## OH-covered SiO2 (101) surface (α-cristobalite model) with 4.9 (Si-O)3Si-OH groups per nm², etch step (*CH2)(*O)2SiF + H(g) → (*O)2SiHF + *CH2• (H• breaking the Si-C back bond, from the Si side; CH2 in place of one of the site's O neighbours), 1.63 nm² surface cell
r2SCAN+rVV10 results
remark: this method missed its lab check on barriers; semilocal DFT tends to lower or remove radicals' barriers
intrinsic barrier from the adsorbed state: 0.78 eV
ΔE_TS (relative to the separated reactants): 0.71 eV
reverse barrier: 0.41 eV
E_a,overall (largest rise from any state to a later one): 0.78 eV